According to r²SCAN+rVV10, rock salt AlN with B on 8.33% of the cation sites and Gd on 8.33% of the cation sites (stress-free, one quasi-random Al40B4Gd4N48 cell) has an effective CN of Al of 5.4, a d_mean(Al), bond length of 2.023 Å, an effective CN of Gd of 5.7, a d_mean(Gd), bond length of 2.285 Å, an effective CN of B of 3.0 and a d_mean(B), bond length of 1.487 Å.
According to HSE06-D3//r²SCAN+rVV10, InMe3 adsorbed on a free monolayer of MoSe2 (coverage 0.66 per nm², intact) (remark: not checked against measurements) has an adsorption energy E_ads (negative = exothermic) of -0.85 eV.
According to PBEsol ΔSCF on r²SCAN+rVV10 geometries, a surface N atom (bonded to 2 Si, and to Pt of the adsorbate; 0.1 Å below the adsorbate-free surface's top heavy atom) beside intact adsorbed Pt(MeCp)Me3 on bare β-Si3N4 (0001) surface (at a coverage of 0.67/nm²) (remark: its lab check passed, but had no case like this; the surface is metastable, as it has a lower form; partly dissociated, with a bond stretched by over 18%; at best metastable, as a reacted form is lower) has a N 1s core-level binding energy (CLBE, from the surface's pre-adsorption vacuum level, aligned to one measured peak) of 402.00 eV and a XPS chemical shift of N 1s from the substrate component of -0.82 eV.
At the r²SCAN level, NTa in P-62m, hexagonal (ε-phase, shear on the (01-10) plane in the [2-1-10] direction, all other stresses relaxed) shows a stored elastic energy under 21% shear deformation of 253.1 meV per atom, a stored elastic energy under 24.5% shear deformation of 336.3 meV per atom, a stored elastic energy under 25.6% shear deformation of 363.5 meV per atom and a stored elastic energy under 28% shear deformation of 420.2 meV per atom.
According to DD-PBE0 on HSE06 geometries, the oxygen-hydrogen pair (O_{N}–H_{i}) in hexagonal BN (at the measured lattice, charge +1, spin 1/2, about Cs symmetry, nucleus: B with 1 H at 1.35 Å, 2 N at 1.45 Å and 1 O at 1.55 Å, 1.35 Å from the atom with the most spin) has an isotropic hyperfine parameter a for ¹¹B of 1.05 MHz, an axial part b of the boron-11 hyperfine tensor (where A∥ = a + 2b) of 12.8 MHz, a C_Q(¹¹B) of -2.18 MHz and a Voronoi spin population of the atom of 0.053 electrons.
According to r²SCAN, an O atom (bonded to 4 In; 2.66 Å from the defect) at interstitial H (charge -1; as H on metal; nearest metals In at 1.9 Å, In at 1.9 Å, In at 2.4 Å, In at 3.1 Å and In at 3.2 Å) in amorphous In-Ga oxide (In:Ga = 3:1) (remark: such values missed their lab check; a learned potential made the glass; usually not the lowest form at this charge; the sign means little, as η is near 1) has a ¹⁷O C_Q of -1.72 MHz and an asymmetry parameter of the nuclear quadrupole interaction of 0.94.
At the r²SCAN level, an O atom (bonded to 4 Zn; 3.08 Å from the defect) at an O vacancy holding one H (charge -1; as H on metal; the missing O was bonded to 1 Ga and 3 Zn; nearest metals Zn at 1.6 Å, Zn at 2.2 Å, Zn at 2.2 Å, Ga at 2.3 Å and Zn at 3.3 Å) in amorphous Ga-Zn oxide (Ga:Zn = 1:5) (remark: not checked against measurements; a learned potential made the glass; it may ionize in a larger cell; metals trap two of the electrons, and in HSE06 such forms are almost never as stable as charge +1; without the cell's charged background, about 0.2 eV higher per unit of positive charge; with the core hole its sign may differ) shows an initial-state chemical shift of the O 1s binding energy from its mean in the defect-free film of 0.47 eV and an O 1s binding energy shift without final-state effects, relative to the same atom in the absence of the defect of 0.15 eV.
According to rev-vdW-DF2, an ordered monolayer of the silanetriol C10H7F17O3Si (O-H* + R-Si(OH)3 → O-Si(OH)2R* + H2O, R = 1H,1H,2H,2H-perfluorodecyl) on 4H-SiC(0001), with one OH on each top Si atom (remark: not checked against measurements; on the hexagonally stacked one of this polytype's two terraces; the silanes aren't cross-linked; a small difference, which magnifies errors; at one density or more, the reference surface relaxed to a lower form) has a reaction energy per additional molecule as coverage goes from 2.44 to 3.05 nm⁻² (negative if favourable) of -0.5 eV and a reaction energy per additional molecule as coverage goes from 3.05 to 3.49 nm⁻² (negative if favourable) of -0.6 eV.
At the vdW-DF2 level, SiH(NMe2)3 adsorbed on bare TiN(111), ending in Ti (coverage 1.08 per nm², reacted: split into SiC6H18N3 (on Ti) and H (on Ti), 1 Si-H bond opened) (remark: the same calculation in r2SCAN+rVV10 missed its lab check; other products may be lower) shows a reactive adsorption energy from the gas (negative if exothermic) of -2.79 eV.
According to r²SCAN+rVV10, the reaction As-As + H2 → As-H + H-As of one molecule with one As-As bond in As2Se3 (amorphous) (one 2.54 Å target bond screened for a low TS, attacked As coordinated by 2 Se and 1 As, leaving As coordinated by 2 Se and 1 As at 84° and 99° to the bond) (remark: this method missed its lab check on reaction energies; a learned potential made the glass) has a reaction free energy (25 °C, 1 bar of each gas) of 1.19 eV, a reaction free energy (400 °C, 1 bar of each gas) of 1.66 eV and a reaction free energy (900 °C, 1 bar of each gas) of 2.28 eV.
At the GGA-PBEsol level, copper in an interstitial position in rutile GeO2 in P42/mnm, tetragonal (lowest-energy structure on the migration pathway) (remark: a rival form or path lies close; not checked against measurements) shows a P_min (q = +1, E_F at VBM), lowest principal value of the elastic dipole tensor P_ij (P > 0 for expansion) of 13.8 eV, an intermediate principal double-force moment of the defect (elastic dipole, positive = expansive), charge +1, Fermi level at the top of the valence band of 16.4 eV and a largest principal elastic dipole component, q = +1, Fermi level referenced to and set at the VBM (positive sign for lattice dilation) of 23.7 eV.
According to GGA-PBEsol, interstitial Ti in cubic Y2O3 in Ia-3 (in the lowest form on its migration path) (remark: depends on the cell's size; not checked against measurements) has a P_min (q = +4, E_F at VBM), lowest principal value of the elastic dipole tensor P_ij (P > 0 for expansion) of 19.4 eV, an intermediate principal double-force moment of the defect (elastic dipole, positive = expansive), charge +4, Fermi level at the top of the valence band of 19.5 eV and a largest principal elastic dipole component, q = +4, Fermi level referenced to and set at the VBM (positive sign for lattice dilation) of 20.8 eV.
At the r²SCAN level, Re on Ni's site in amorphous Ni60Nb40 (mean over sites) (remark: this method missed its lab check; a learned potential made the glass; only 2 sites gave a value; sites were chosen for an easy hop of the host's atom) shows an E_a(vacancy hop) − E_a(Ni self-hop), from barrier difference minus vacancy binding of -0.12 eV.
At the r²SCAN level, an O atom (bonded to 3 In and 1 Ga; 3.64 Å from the defect) at an O vacancy holding two H (charge 0; as two H on metals; the missing O was bonded to 4 In; nearest metals In at 2.1 Å, In at 2.2 Å, In at 2.4 Å, In at 2.6 Å and In at 3.8 Å) in amorphous In-Ga-Zn oxide (In:Ga:Zn = 3:1:1) (remark: not checked against measurements; a learned potential made the glass; the structure isn't a minimum in HSE06; with the core hole its sign may differ) shows an initial-state chemical shift of the O 1s binding energy from its mean in the defect-free film of 0.25 eV and an O 1s binding energy shift without final-state effects, relative to the same atom in the absence of the defect of 0.00 eV.
At the r²SCAN level, a Ga atom (bonded to 4 O; 3.83 Å from the defect) at interstitial H (charge -1; as H on metal; nearest metals Zn at 1.7 Å, Zn at 1.8 Å, Zn at 2.3 Å, Zn at 2.4 Å and Zn at 2.7 Å) in amorphous gallium zinc oxide with an atomic Ga:Zn ratio of 1:1 (remark: such values missed their lab check; a learned potential made the glass; usually not the lowest form at this charge; includes a lasting rearrangement of the glass) shows a ⁷¹Ga QCC (C_Q) of -19.2 MHz and an asymmetry parameter of the nuclear quadrupole interaction of 0.17.
At the RPBE level, a single Y adatom on Ru(10-10) (remark: the same calculation in r2SCAN+rVV10 missed its lab check on barriers; the program warned about an electronic state; the slab's magnetism may be an artefact) shows a lowest-barrier direction's hop activation energy of 0.103 eV and an E_d (hopping, second easiest direction) of 1.045 eV.